First-principles data

Compound, Space group, Case, Method, Result, experiment
NbBe12, Fm-3c, -, r2SCAN, density 2.90 g/cm³; energy above competing phases 104 meV/atom; cohesive energy 4.06 eV/atom; states at Fermi level 0.27 per eV per atom, "NbBe12 (I4/mmm): density 2.91 g/cm³ (polycrystal, pressed sample, 100% dense)"
Ti4CrFeC4H2, "P4mm, #99", -, PBEsol, density 5.37 g/cm³; energy above competing phases 78 meV/atom; states at Fermi level 0.28 per eV per atom, -
O6 Si1 Sn2, "P6322, #182", -, r2SCAN+rVV10, density 6.29 g/cm³; energy above competing phases 252 meV/atom; cohesive energy 5.27 eV/atom, -
Ir3 P2 Pt2, "P63/mmc, #194", -, r2SCAN+rVV10, density 16.08 g/cm³; energy above competing phases 250 meV/atom; cohesive energy 6.18 eV/atom; states at Fermi level 0.40 per eV per atom, -
Ba1 La1 Mn1 O6 Y1, "Cmcm, #63", -, r2SCAN+U, density 5.84 g/cm³, -
Ca2 S4 Sn1, "I-42m, #121", -, r2SCAN+rVV10, density 3.09 g/cm³; energy above competing phases 161 meV/atom; cohesive energy 4.37 eV/atom, "Ca2 S4 Sn1 (orthorhombic, Pnma): density 2.9256 g/cm³ (calculated from X-ray cell)"
Ag1 Cs1 I2, "Cmc21, #36", -, r2SCAN, density 4.86 g/cm³; energy above competing phases 16 meV/atom; cohesive energy 2.57 eV/atom, -
Cu4 Ru2 Si1, "C2/m, #12", -, r2SCAN, density 9.46 g/cm³; energy above competing phases 54 meV/atom; cohesive energy 4.83 eV/atom; states at Fermi level 0.36 per eV per atom, -
Eu1 Pt1 Te5 Ti1, "C2/m, #12", -, r2SCAN, density 6.81 g/cm³; energy above competing phases 55 meV/atom; cohesive energy 3.90 eV/atom; states at Fermi level 0.51 per eV per atom, -
In2 O2 Sn1, "Cmcm, #63", -, r2SCAN+rVV10, density 6.77 g/cm³; energy above competing phases 151 meV/atom; cohesive energy 4.01 eV/atom; states at Fermi level 0.11 per eV per atom, -
RuIrTaSe6, C2/m, -, r2SCAN+rVV10, density 8.15 g/cm³; energy above competing phases 48 meV/atom; cohesive energy 4.95 eV/atom, -
Al2 O6 Ru1 V1, "P1, #1", -, r2SCAN+U, density 5.36 g/cm³; energy above competing phases 80 meV/atom, -
Cd3Cr9S16, P-4m2, -, r2SCAN, density 4.09 g/cm³; cohesive energy 3.93 eV/atom, -
Bi3NbO5, Pc, -, r2SCAN+rVV10, density 8.85 g/cm³; energy above competing phases 95 meV/atom; cohesive energy 4.91 eV/atom; states at Fermi level 0.12 per eV per atom, -
Mn3Fe6Ir3Ga4, Cm, -, r2SCAN, density 10.79 g/cm³; energy above competing phases 106 meV/atom; cohesive energy 4.59 eV/atom; states at Fermi level 0.36 per eV per atom, -
Nb1 S5 W1, "P21/m, #11", -, r2SCAN+rVV10, density 5.40 g/cm³; energy above competing phases 65 meV/atom; cohesive energy 5.25 eV/atom; states at Fermi level 0.13 per eV per atom, -
F5 Fe1 Mn1, "C2/c, #15", -, r2SCAN+U, density 3.71 g/cm³; energy above competing phases 30 meV/atom, -
Al1 As1 Be1 Te1, "Pmn21, #31", -, r2SCAN+rVV10, density 4.38 g/cm³; energy above competing phases 16 meV/atom; cohesive energy 3.82 eV/atom, -
Pt1 S6 Sb1 V1, "P2/m, #10", -, HSE06+D3, density 5.41 g/cm³, -
Mo2 N1, "I41/amd, #141", -, r2SCAN, density 9.53 g/cm³; cohesive energy 5.67 eV/atom; states at Fermi level 0.675 per eV per atom, "density 9.3 g/cm³ (β, tetragonal)"
Bi5 Ca3 La1 Mn1, "Amm2, #38", -, r2SCAN, density 7.00 g/cm³; energy above competing phases 63 meV/atom; cohesive energy 3.26 eV/atom; states at Fermi level 0.34 per eV per atom, -
Ga2 O5 Pd1, "C2/c, #15", -, r2SCAN, density 6.19 g/cm³; energy above competing phases 51 meV/atom; cohesive energy 4.42 eV/atom, -
Bi3 Cu1, "Pnma, #62", -, r2SCAN+rVV10, density 10.28 g/cm³; energy above competing phases 146 meV/atom; cohesive energy 2.80 eV/atom; states at Fermi level 0.38 per eV per atom, -
B2 Ni1 Ti2, "Cmmm, #65", -, r2SCAN, density 5.59 g/cm³; energy above competing phases 25 meV/atom; cohesive energy 6.09 eV/atom; states at Fermi level 0.55 per eV per atom, -
Ca1 Ge2 Ru1, "Cmcm, #63", spin polarization neglected, r2SCAN, density 6.01 g/cm³; cohesive energy 4.55 eV/atom; states at Fermi level 0.261 per eV per atom, -
Ga2 S8 V5, "P-1, #2", spin polarization neglected, r2SCAN, density 4.43 g/cm³; cohesive energy 4.41 eV/atom; states at Fermi level 0.681 per eV per atom, -
Cu2 Ga1 Ge1, "P21/m, #11", -, r2SCAN, density 7.21 g/cm³; energy above competing phases 46 meV/atom; cohesive energy 3.67 eV/atom; states at Fermi level 0.21 per eV per atom, -
F6 Sb1 Sc1, "Ama2, #40", -, r2SCAN+rVV10, density 4.28 g/cm³; energy above competing phases 52 meV/atom; cohesive energy 4.88 eV/atom, -
Cu3 F2 O6 Se2, "C2/m, #12", -, r2SCAN+U+rVV10, density 4.72 g/cm³; energy above competing phases 68 meV/atom, -
3R-MoS2, R3m, -, r2SCAN+D4, density 4.89 g/cm³; energy above competing phases -255 meV/atom, "density 5.0098 g/cm³ (3R, single crystal)"
K4 Mo1 O4, "P-421c, #114", -, r2SCAN, density 3.23 g/cm³; energy above competing phases 64 meV/atom; cohesive energy 4.01 eV/atom, -
F1 Mn1 O1, "Pmmn, #59", -, r2SCAN+rVV10, density 4.60 g/cm³; energy above competing phases 106 meV/atom; cohesive energy 4.79 eV/atom, -